{"formula": "Hg4Te3S", "sg": "P-4m2", "xc": "r2SCAN+rVV10", "daylight transmittance at a film thickness of 10 nm [%]": 42, "quasi-static Q_LSPR (−ε1/ε2) at 1550 nm": 0.00, "reflectance at 1550 nm [%]": 33, "polarization contrast in reflectance at 1550 nm [points]": 0}
{"formula": "Ag2HgSiSe4", "sg": "Pc", "xc": "hybrid DFT (HSE06)", "calculated minimum direct energy gap [eV]": 1.40}
{"formula": "BaCa2P2", "sg": "P-3m1", "case": "(0001) surface", "xc": "r2SCAN+rVV10", "surface energy per unit area [J/m2]": 0.7}
{"formula": "AgInSnSe4", "sg": "I-4", "xc": "r2SCAN+rVV10", "mean atomic volume [Å³ per atom]": 28}